Li<sub>2</sub>TaNbO<sub>6</sub> (R3, #146) by SevenNet-0+D3(BJ) (machine-learned potential) -> energy of mixing from LiTaO3 and LiNbO3 in the R3c structure 1.016 meV/atom